Pd5Co [Cmmm, no. 65]; EAM (force field); softest optical mode frequency at q = 0 (negative if unstable) 118.6 1/cm